First-principles data

| compound | symmetry | case | method | remark | result | measured |
|---|---|---|---|---|---|---|
| InGa3Te2Se2 | P3m1 | -1.6% biaxial strain in the (0001) plane | HSE06@PBE | - | calculated E_gap 1.12 eV | - |
| SnSi9 | I-4m2, tetragonal | +1% uniaxial strain parallel to [001] | GFN1-xTB (tight binding) | - | mean atomic volume 22.9 Å^3/atom | - |
| CsCd13 | Fm-3c, cubic | - | PW91 | doubtful | N(E) within ~0.4 eV of EF 0.284 states/eV per atom | - |
| GaAlP2 | R3m | -3.6% biaxial strain in the (0001) plane | DFT-LDA | - | mean atomic volume 18.8 Å^3/atom | - |
| Cs2LiSbI6 | Fm-3m, cubic | - | DFT (PBEsol) | - | cell length a 11.79 Å; ρ_calc 4.684 g cm⁻³; mean nearest-neighbor separation 3.171 Å; min. Cs–1NN distance 4.169 Å; d_max from Cs to its first coordination shell 4.169 Å | - |
| LiPd | P-6m2 | +1.5% biaxial strain in the (10-10) plane | PET-OMAD-S (machine-learned potential) | - | strain-induced change in total energy 2.915 meV atom⁻¹; average in-plane stress (tensile positive) 2.305 GPa | - |
| titanium(III) nitride (TiN) | - | +0.5% uniaxial strain parallel to [110] | DFT (PBEsol) | - | ρ_calc 5.515 g cm⁻³; mean nearest-neighbor separation 2.101 Å; min. N–1NN distance 2.101 Å; d_max from N to its first coordination shell 2.106 Å; ⟨ε⊥⟩ -0.122 % | unstrained TiN (cubic, Fm-3m): density 5.4 g/cm³ (293 K) |
| Ta2PbSiGe4 | P-42m | +1% biaxial strain in the (001) plane | PET-MAD-S 1.6 (machine-learned potential) | - | strain-induced change in total energy 0.715 meV atom⁻¹; average in-plane stress (tensile positive) 0.416 GPa | - |
| WMoN2 | P-3m1, trigonal | strained +3.6% in shear between [0001] and [11-20] | DFT (PBEsol) | - | mean nearest-neighbor separation 2.134 Å; min. N–1NN distance 2.133 Å; d_max from N to its first coordination shell 2.208 Å | - |
| TaW2 | Fmmm, orthorhombic | - | LAK | - | mean atomic volume 16.9 Å^3/atom | - |
| tetragonal silicon(IV) sulfide | I-42d, tetragonal | - | DFT (PBE) | - | lowest optical phonon frequency at Γ (imaginary shown as negative) 111.4 cm⁻¹ | - |
| ZrMoSi4 | P2, monoclinic | +1.6% equibiaxial strain in (010) | optB88-vdW | - | calculated E_gap 0.00 eV | - |
| VCoSi | F-43m, cubic | +3% biaxial strain in (001), no Poisson relaxation | DFT (PBEsol) | - | strain-induced change in total energy 32.63 meV atom⁻¹; average in-plane stress (tensile positive) 12.65 GPa | - |
| TiVO4 | I-4m2, tetragonal | +2.4% equibiaxial strain in (110) | DFT (PBEsol) | - | cell length a 3.742 Å; unit-cell edge length c 9.587 Å; ρ_calc 4.032 g cm⁻³; mean nearest-neighbor separation 1.918 Å; min. V–1NN distance 1.909 Å; d_max from V to its first coordination shell 1.941 Å | - |
| TaZrSi2 | R-3m, rhombohedral | - | r2SCAN meta-GGA | doubtful: it includes the strain energy of another functional's geometry | E_f -0.41 eV/atom | - |
| ScInN2 | R-3m | at 6 GPa | PET-MAD-S 1.6+D3(BJ) (machine-learned potential) | without LO-TO splitting | highest Γ-point phonon frequency 640 cm⁻¹ | - |
| Hf5Te4 | I4/m, tetragonal | lattice parameters set to Ti5Te4 values | DFT (PBEsol) | - | N(E) within ~0.2 eV of EF 0.445 states/eV per atom | - |
| W4S5Se3 | Cm, monoclinic | +0.5% uniaxial strain parallel to [001] | PBE+D3(BJ) | - | mean atomic volume 18.4 Å^3/atom | - |
| TaNbO5 | Pmn21 | - | DFT-LDA | - | average electron effective mass 0.48 m₀ | - |
| NbSeTe | - | sheet, on the lattice of MoSeTe | DFT (PBE) | - | N(E) within ~0.2 eV of EF 1.312 states/eV per atom | - |
| VSn3S8 | P2/m | - | PBE+D3(BJ) | - | E_f -0.57 eV/atom | - |
| SnGeC3 | R3m | - | PET-OMat-S (machine-learned potential) | - | mean atomic volume 12.8 Å^3/atom | - |
| CsLuTi2O6 | P4/mmm, tetragonal | - | MACE-MPA-0 (machine-learned potential) | - | polycrystalline shear modulus in the Voigt-Reuss-Hill approximation 51.26 GPa; Hill-averaged Young's modulus 140.3 GPa; elastic constant C11 267.8 GPa; elastic constant C12 147.7 GPa; elastic constant C13 106.2 GPa; elastic constant C33 353.5 GPa | - |
| Ru2FeNi | C2/m, monoclinic | - | DFT (PBE) | - | N(E) within ~0.2 eV of EF 1.159 states/eV per atom; mean Fermi velocity ⟨vF⟩ 3.500 10⁵ m/s; spin polarization near EF -3.69 %; highest spin moment of any atom 2.047 μ_B | - |
| ScTe2Sb3Se | R3m, rhombohedral | -2% equibiaxial strain in (10-10) | DFT-LDA | doubtful | N(E) within ~0.2 eV of EF 0.175 states/eV per atom | - |
| tantalum monoarsenide (TaAs) | F-43m, cubic | - | DFT (PBE) | - | N(E) within ~0.2 eV of EF 1.224 states/eV per atom; mean Fermi velocity ⟨vF⟩ 2.784 10⁵ m/s; total-energy difference E − E_I41md 1054 meV atom⁻¹ | - |
| Be2Cu | Fd-3m | at 9 GPa | DFT (PBEsol) | - | calculated E_gap 0.00 eV | - |
| Sn3GeO8 | Immm, orthorhombic | +1.5% biaxial strain in (100), no Poisson relaxation | r2SCAN meta-GGA | - | hole conductivity effective mass (directional harmonic mean) 1.450 m₀; strain-induced change in total energy 6.017 meV atom⁻¹; average in-plane stress (tensile positive) 5.963 GPa | - |
| Nb2S3Se | Pm, monoclinic | - | PBE+D3(BJ) | - | average nearest-neighbor distance at the 6-coordinate Nb site 2.497 Å | - |
| Si8C7Ge | P3m1, trigonal | P = 2 GPa | GFN1-xTB (tight binding) | - | mean atomic volume 12.6 Å^3/atom | - |
| Ru9Rh | P-6m2, hexagonal | -1.2% equibiaxial strain in (0001) | PET-OMat-S (machine-learned potential) | - | mean atomic volume 13.6 Å^3/atom | - |
| CrNbTe4 | - | sheet | HSE06 hybrid DFT | - | calculated E_gap 0.00 eV | - |